Calculated properties

Calculations on tris(dimethylamino)(methyl)silane adsorbed on methylated a-SiO$_2$ (SiOCH model) with 2.8 Si-CH$_3$ and 1.4 OH per nm² (1.45 nm² cell) with transition-state theory on optB88-vdW//r²SCAN+rVV10 (remark: not checked against measurements; one patch of a glass that a learned potential made; the slab may have a lower form) yield an Arrhenius parameter E$_a$ of molecular desorption at 250 °C of 0.98 eV, a log10 k$_{des}$ (k$_{des}$ in s⁻¹) for desorption of the intact molecule at 150 °C of 6.8, a log10 k$_{des}$ (k$_{des}$ in s⁻¹) for desorption of the intact molecule at 250 °C of 9.0, a log10 k$_{des}$ (k$_{des}$ in s⁻¹) for desorption of the intact molecule at 350 °C of 10.5 and a log10 k$_{des}$ (k$_{des}$ in s⁻¹) for desorption of the intact molecule at 450 °C of 11.6.
Calculations on dicarbonyl(cyclopentadienyl)(ethyl)ruthenium adsorbed on a full inhibitor layer of (dimethylamino)trimethylsilane (bound by SiMe3(NMe2) → SiC5H14N* + ½ H2; 1.9 per nm²), less one molecule per cell, on bare Ru(0001) (1.57 nm² cell) with transition-state theory on rev-vdW-DF2//r²SCAN+rVV10 (remark: not checked against measurements; with estimated vibrations) yield an Arrhenius parameter E$_a$ of molecular desorption at 250 °C of 2.84 eV, a log10 k$_{des}$ (k$_{des}$ in s⁻¹) for desorption of the intact molecule at 150 °C of -13.9, a log10 k$_{des}$ (k$_{des}$ in s⁻¹) for desorption of the intact molecule at 250 °C of -7.4 and a log10 k$_{des}$ (k$_{des}$ in s⁻¹) for desorption of the intact molecule at 350 °C of -3.0.